Simulation summary

1. hexagonal HfSSe (P6_3mc, no. 186): HSE06 computed E_gap 1.49 eV
2. trigonal NbMoS4 (P-3m1, no. 164): HSE06 computed E_gap 0.00 eV
3. monoclinic ordered In0.25Al0.75N (Pm, no. 6), +3% biaxial strain in the (001) plane, other dimensions held: HSE06@PBE computed E_gap 3.03 eV
4. tetragonal BaLaRu2O6 (P4/mmm, no. 123), on the lattice of BaLaFe2O6: LDA computed E_gap 0.00 eV
5. tetragonal RuCuCo2Al4 (I4/mmm, no. 139): HSE06 computed E_gap 0.00 eV
6. YB (Cmcm): LDA computed E_gap 0.00 eV
7. rhombohedral CsRhSe2 (R-3m, no. 166): PBEsol computed E_gap 0.72 eV
8. monoclinic ZrSi3S8 (P2/m, no. 10): LDA computed E_gap 0.00 eV
9. TaZr2C (Cmmm), on the lattice of TaTi2C: PBEsol computed E_gap 0.00 eV
10. cubic Ti3W5 (Im-3m, no. 229): HSE06 computed E_gap 0.00 eV
11. rhombohedral BeZn4S5 (R3m, no. 160): mBEEF computed E_gap 3.36 eV
12. orthorhombic Cu3SbS4 (Amm2, no. 38), Ima2 order: BLYP (remark: doubtful: a label or description may not fit the structure that was computed) computed E_gap 0.00 eV; vs experiment: Cu3SbS4 (famatinite, I-42m): band gap = 0.74 eV (298 K)